{"formula": "Sm₃SbO₃", "sg": "C2/m", "xc": "hybrid DFT (HSE06)", "remark": "4f levels left out", "calculated minimum direct energy gap [eV]": 1.46, "calculated Eg (with SOC) [eV]": 1.02, "calculated spin-orbit-corrected direct band-gap energy [eV]": 1.45}
{"formula": "Cu₃Ba₂O₄Cl₂", "sg": "I4/mmm", "xc": "hybrid DFT (HSE06)", "calculated minimum direct energy gap [eV]": 3.21}
{"formula": "GeP2Se6", "sg": "R3", "xc": "hybrid DFT (HSE06)", "calculated minimum direct energy gap [eV]": 1.17, "calculated Eg (with SOC) [eV]": 1.00}
{"formula": "CuC₁₀O₂N₂H₈S₂", "sg": "P1̄", "xc": "r2SCAN+rVV10", "calculated minimum direct energy gap [eV]": 1.37}
{"formula": "C7H8O", "sg": "P21", "xc": "r2SCAN+rVV10", "calculated minimum direct energy gap [eV]": 4.51}
{"formula": "FePCl₈", "sg": "Pbcm", "xc": "hybrid DFT (HSE06)", "calculated minimum direct energy gap [eV]": 3.82}
{"formula": "C8H8O", "sg": "P21/c", "xc": "hybrid DFT (HSE06)", "calculated minimum direct energy gap [eV]": 4.31, "calculated Eg (with SOC) [eV]": 4.32}
{"formula": "RuFr₃H₇", "sg": "Fmm2", "xc": "DFT (r2SCAN)", "calculated minimum direct energy gap [eV]": 2.42, "calculated Eg (with SOC) [eV]": 2.42, "calculated spin-orbit-corrected direct band-gap energy [eV]": 2.42}
{"formula": "CoK₂SiO₄", "sg": "Pca2₁", "xc": "hybrid DFT (HSE06)", "calculated minimum direct energy gap [eV]": 4.42}
{"formula": "Ni₃Fr₂S₄", "sg": "Fmmm", "xc": "r2SCAN+rVV10", "calculated minimum direct energy gap [eV]": 1.29, "calculated Eg (with SOC) [eV]": 1.13, "calculated spin-orbit-corrected direct band-gap energy [eV]": 1.27}
{"formula": "Ba₃O₂Br₂", "sg": "C2/m", "xc": "hybrid DFT (HSE06)", "calculated minimum direct energy gap [eV]": 4.05, "calculated Eg (with SOC) [eV]": 3.78}
{"formula": "MgRb₃Cs₃F₈", "sg": "R3̄m", "xc": "hybrid DFT (HSE06)", "calculated minimum direct energy gap [eV]": 6.32, "calculated Eg (with SOC) [eV]": 6.31}